Simulation summary

Within r²SCAN, a Mg3InAsSe3(11-23) slab (R3m) is found to have a surface energy of 0.69 J/m2.

Within r²SCAN, Li18ZnNi3Mn4(CO3)8F18 (P3) is found to have a formation energy of -2.31 eV/atom.

Within r²SCAN, LiBa4Ge2ON5 (P-1) is found to have a density of 5.48 g/cm³, an energy above competing phases of 29 meV/atom and a cohesive energy of 4.39 eV/atom.

NdTh (R-3m) was studied in linear response in r2SCAN, where its electron-phonon coupling λ equals 1.02.

Within r2SCAN+U, beta-manganese(IV) oxide (gap: HSE06, wavelength: 589, thickness: 500) is found to have a calculated Kane energy of the transition across the least direct gap of 0.00 eV.

Within r²SCAN, silicon(IV) oxide (SiO2) (P-62c) is found to have an electronic permittivity of 1.86, a lowest optical vibration at Γ of -67 cm⁻¹ and a highest vibration at Γ, with the longitudinal shift of 1286 cm⁻¹. As measured, SiO2 (amorphous) has an electronic permittivity of 2.13 (293 K, square of refractive index).

Within r2SCAN, Reuss's bound at 300 K, YReCo (Imma) is found to have a Reuss bulk modulus at 300 K by r2SCAN of 138.2 GPa.

Within r²SCAN, PaBeCSb (P4/nmm) is found to have a density of 8.31 g/cm³, an energy above competing phases of 160 meV/atom and a cohesive energy of 5.38 eV/atom.